First-principles data

## tetragonal Nb3TiCN3 in P4mm
r2SCAN+SOC results
calculated electronic band gap: 0.00 eV

## tetragonal MgZn8 in I4/mmm
HSE06 hybrid DFT results
calculated electronic band gap: 0.00 eV